First-principles data

Compound; Symmetry; Theory; Result
Mg2VSbO6; R3; r2SCAN; distance to the next valence band of its spin 0.04 eV
monoclinic Y2In2Ga; C2/m; r2SCAN; "field gradient Vzz (Ga) 3.64 ×10²¹ V/m²; field gradient's asymmetry (Ga) 0.25; quadrupole coupling size (Ga) 15.1 MHz; highest NQR line (Ga) 7.61 MHz"
triclinic C10H9BrN4S; P-1; r2SCAN+rVV10; "mean Bader charge (C) 0.22 e; mean Bader charge (H) 0.12 e; mean Bader charge (N) -0.82 e; mean Bader charge (S) -0.02 e; mean Bader charge (Br) -0.05 e"
tetragonal Sc3Ir2Zn; P4/mmm; r2SCAN; volume 17 Å³/atom
rhombohedral SrCoF6; R-3; r2SCAN+U; energy of formation -2.7 eV/atom
triclinic C10H16CdN2O4S4; P-1; r2SCAN+rVV10; "bulk over shear modulus 2.44; longitudinal sound speed 3.47 km/s; transverse sound speed 1.79 km/s; mean sound speed 2.00 km/s; Debye temperature 271 K; minimum lattice thermal conductivity 0.81 W/(m K)"
rhombohedral MgZr4C3; R-3m; r2SCAN; "nearest neighbours (Zr–C) 2.25 Å; nearest neighbours (Mg–Zr) 3.32 Å"
MgV2O6; Amm2; r2SCAN; "energy above hull 81 meV/atom; cohesive energy 5.72 eV/atom; density 2.77 g/cm³"
tetragonal Mg2CuIn8; P4/mmm; r2SCAN; "interband ε2 (3 eV) 4.9; interband ε2 (5 eV) 1.6"
LaYAl; I4mm; r2SCAN; volume 29 Å³/atom
rhombohedral Th3PN3; R-3; r2SCAN; "electron mass (in the ab plane) 0.53 m_e; electron mass (along c) 0.44 m_e"
rhombohedral CuHf4N3; R-3m; r2SCAN; states at the Fermi level 0.25 per eV per atom
tetragonal CaCu2F11; I4/mcm; r2SCAN shifted to the HSE06 gap; "calculated onset above band gap 0.12 eV; onset of direct absorption at 10 per μm 2.78 eV; direct absorption at 589 nm 0.00 per μm; efficiency of an ideal solar cell 0.5 μm thick by direct absorption 11.0 %"
monoclinic C20H18O2; P2_1/c; r2SCAN+rVV10; "mean Bader charge (C) 0.07 e; mean Bader charge (H) 0.05 e; mean Bader charge (O) -1.16 e"
orthorhombic ordered Sr0.25Ca0.75Si; Pmm2; r2SCAN; "field gradient Vzz (Sr) -1.32 ×10²¹ V/m²; field gradient's asymmetry (Sr) 0.47; quadrupole coupling size (Sr) 9.77 MHz; highest NQR line (Sr) 1.60 MHz"
tetragonal LaMg2Ir2; I4/mmm; r2SCAN; "nearest neighbours (Ir–Ir) 2.48 Å; nearest neighbours (Mg–Ir) 2.70 Å; nearest neighbours (La–Ir) 3.22 Å"
triclinic C2H14F2Fe2N2O10S2; P-1; HSE06; sizes of the largest moments within atomic spheres (Fe) 3.44 μB
triclinic CsAg2P2Se6; P-1; r2SCAN+rVV10; states at the Fermi level 0.52 per eV per atom
trigonal YbTiSbO6; P312; r2SCAN; "energy above hull 33 meV/atom; cohesive energy 5.62 eV/atom; density 6.63 g/cm³; formation energy with spin-orbit coupling -2.711 eV/atom"
monoclinic LiVF4; P2_1/c; r2SCAN+U; site moments (V) 1.51 μB
monoclinic Nb4C3N; P2/c; r2SCAN; "interband ε2 (3 eV) 7.6; interband ε2 (5 eV) 12"
tetragonal YZrCo2; P4/mmm; r2SCAN; "elastic constant (C11) 192 GPa; elastic constant (C12) 44.0 GPa; elastic constant (C13) 57.6 GPa; elastic constant (C33) 203 GPa; elastic constant (C44) 50.8 GPa; elastic constant (C66) 54.5 GPa"
monoclinic CoVBr6; C2/m; r2SCAN+U+rVV10; "mean Bader basin volume (Co) 11.1 Å³; mean Bader basin volume (V) 9.2 Å³; mean Bader basin volume (Br) 33.4 Å³"
rhombohedral MgSn2; R-3m; r2SCAN; "colour CIELAB (L*) 86; colour CIELAB (a*) -2; colour CIELAB (b*) 2; colour CIELAB (C*) 3"